## triclinic Li4BaB2N4 (P-1, no. 2)
r2SCAN with spin–orbit coupling results
SOC-induced valence-band spin splitting: 0.00 meV
valence-band spin-splitting coefficient α: 0.00 eV Å
energy separation of the spin-split conduction bands: 0.00 meV
k-linear conduction-band spin-splitting coefficient: 0.00 eV Å

## orthorhombic RhPSe (Pmn21, no. 31)
r2SCAN with spin–orbit coupling results
SOC-induced valence-band spin splitting: 26 meV
energy separation of the spin-split conduction bands: 0.00 meV
k-linear conduction-band spin-splitting coefficient: 0.10 eV Å

## delafossite cuprous aluminate (R-3m, no. 166)
r2SCAN with spin–orbit coupling results
SOC-induced valence-band spin splitting: 0.00 meV
valence-band spin-splitting coefficient α: 0.00 eV Å
energy separation of the spin-split conduction bands: 0.00 meV
k-linear conduction-band spin-splitting coefficient: 0.00 eV Å

## C14H11NO4 (C2/c)
r2SCAN with spin–orbit coupling results
SOC-induced valence-band spin splitting: 0.00 meV
valence-band spin-splitting coefficient α: 0.00 eV Å
energy separation of the spin-split conduction bands: 0.00 meV
k-linear conduction-band spin-splitting coefficient: 0.00 eV Å

## orthorhombic CsLi2I2Cl (Cmcm, no. 63)
r2SCAN with spin–orbit coupling results
SOC-induced valence-band spin splitting: 0.00 meV
valence-band spin-splitting coefficient α: 0.00 eV Å
energy separation of the spin-split conduction bands: 0.00 meV
k-linear conduction-band spin-splitting coefficient: 0.00 eV Å

## orthorhombic Y2Si(PO4)2(P2O7) (P21212, no. 18)
r2SCAN with spin–orbit coupling results
SOC-induced valence-band spin splitting: 0.00 meV
energy separation of the spin-split conduction bands: 0.00 meV

## monoclinic PoSeS (P21/m, no. 11)
r2SCAN with spin–orbit coupling results
SOC-induced valence-band spin splitting: 0.00 meV
valence-band spin-splitting coefficient α: 0.00 eV Å
energy separation of the spin-split conduction bands: 0.00 meV
k-linear conduction-band spin-splitting coefficient: 0.00 eV Å

## tetragonal barium zinc zirconium sulfide (Ba6Zn6ZrS14) (I4/mcm, no. 140)
r2SCAN with spin–orbit coupling results
SOC-induced valence-band spin splitting: 0.00 meV
valence-band spin-splitting coefficient α: 0.00 eV Å
energy separation of the spin-split conduction bands: 0.00 meV
k-linear conduction-band spin-splitting coefficient: 0.00 eV Å

## NaAg2SbCl8 (P-1)
r2SCAN with spin–orbit coupling results
SOC-induced valence-band spin splitting: 0.00 meV
valence-band spin-splitting coefficient α: 0.00 eV Å
energy separation of the spin-split conduction bands: 0.00 meV
k-linear conduction-band spin-splitting coefficient: 0.00 eV Å

## trigonal Sc2O2Se (P-3m1, no. 164)
r2SCAN with spin–orbit coupling results
SOC-induced valence-band spin splitting: 0.00 meV
valence-band spin-splitting coefficient α: 0.00 eV Å
energy separation of the spin-split conduction bands: 0.00 meV
k-linear conduction-band spin-splitting coefficient: 0.00 eV Å

## rhombohedral rubidium sodium indium bromide (RbNa2InBr6) (R3, no. 146)
r2SCAN with spin–orbit coupling results
SOC-induced valence-band spin splitting: 31 meV
valence-band spin-splitting coefficient α: 0.14 eV Å
energy separation of the spin-split conduction bands: 0.00 meV

## monoclinic Zn3PI3 (Pm, no. 6)
r2SCAN with spin–orbit coupling results
SOC-induced valence-band spin splitting: 12 meV
valence-band spin-splitting coefficient α: 0.36 eV Å
energy separation of the spin-split conduction bands: 0.00 meV
k-linear conduction-band spin-splitting coefficient: 0.22 eV Å

## t-CPPD (Ca2P2O7·2H2O)
r2SCAN with spin–orbit coupling results
SOC-induced valence-band spin splitting: 0.00 meV
valence-band spin-splitting coefficient α: 0.00 eV Å
energy separation of the spin-split conduction bands: 0.00 meV
k-linear conduction-band spin-splitting coefficient: 0.00 eV Å

## monoclinic bismuth zinc fluoride (BiZnF5) (C2/c, no. 15)
r2SCAN with spin–orbit coupling results
SOC-induced valence-band spin splitting: 0.00 meV
valence-band spin-splitting coefficient α: 0.00 eV Å
energy separation of the spin-split conduction bands: 0.00 meV
k-linear conduction-band spin-splitting coefficient: 0.00 eV Å

## PbSe (Cmcm)
r2SCAN with spin–orbit coupling results
SOC-induced valence-band spin splitting: 0.00 meV
valence-band spin-splitting coefficient α: 0.00 eV Å
energy separation of the spin-split conduction bands: 0.00 meV
k-linear conduction-band spin-splitting coefficient: 0.00 eV Å

## rhombohedral cesium silver sulfide (Cs3AgS2) (R-3c, no. 167)
r2SCAN with spin–orbit coupling results
SOC-induced valence-band spin splitting: 0.00 meV
valence-band spin-splitting coefficient α: 0.00 eV Å
energy separation of the spin-split conduction bands: 0.00 meV
k-linear conduction-band spin-splitting coefficient: 0.00 eV Å

## rhombohedral ordered Rb0.375K0.625H (R-3m, no. 166)
r2SCAN with spin–orbit coupling results
SOC-induced valence-band spin splitting: 0.00 meV
valence-band spin-splitting coefficient α: 0.00 eV Å
energy separation of the spin-split conduction bands: 0.00 meV
k-linear conduction-band spin-splitting coefficient: 0.00 eV Å

## Ni2In-type barium fluoride
r2SCAN with spin–orbit coupling results
SOC-induced valence-band spin splitting: 0.00 meV
valence-band spin-splitting coefficient α: 0.00 eV Å
energy separation of the spin-split conduction bands: 0.00 meV
k-linear conduction-band spin-splitting coefficient: 0.00 eV Å

## NaAlI4 (Pnma)
r2SCAN with spin–orbit coupling results
SOC-induced valence-band spin splitting: 0.00 meV
valence-band spin-splitting coefficient α: 0.00 eV Å
energy separation of the spin-split conduction bands: 0.00 meV
k-linear conduction-band spin-splitting coefficient: 0.00 eV Å

## monoclinic TlAuBr2Cl2 (C2/c, no. 15)
r2SCAN with spin–orbit coupling results
SOC-induced valence-band spin splitting: 0.00 meV
valence-band spin-splitting coefficient α: 0.00 eV Å
energy separation of the spin-split conduction bands: 0.00 meV
k-linear conduction-band spin-splitting coefficient: 0.00 eV Å

## triclinic cesium gallium hydride (CsGaH3) (P-1, no. 2)
r2SCAN with spin–orbit coupling results
SOC-induced valence-band spin splitting: 0.00 meV
valence-band spin-splitting coefficient α: 0.00 eV Å
energy separation of the spin-split conduction bands: 0.00 meV
k-linear conduction-band spin-splitting coefficient: 0.00 eV Å

## C12H14CaN8 (P21/c)
r2SCAN with spin–orbit coupling results
SOC-induced valence-band spin splitting: 0.00 meV
valence-band spin-splitting coefficient α: 0.00 eV Å
energy separation of the spin-split conduction bands: 0.00 meV
k-linear conduction-band spin-splitting coefficient: 0.00 eV Å

## RbGeCl2F (P21/m)
r2SCAN with spin–orbit coupling results
SOC-induced valence-band spin splitting: 0.00 meV
valence-band spin-splitting coefficient α: 0.00 eV Å
energy separation of the spin-split conduction bands: 0.00 meV
k-linear conduction-band spin-splitting coefficient: 0.00 eV Å

## monoclinic RDP (P21/m, no. 11)
r2SCAN with spin–orbit coupling results
SOC-induced valence-band spin splitting: 0.00 meV
valence-band spin-splitting coefficient α: 0.00 eV Å
energy separation of the spin-split conduction bands: 0.00 meV
k-linear conduction-band spin-splitting coefficient: 0.00 eV Å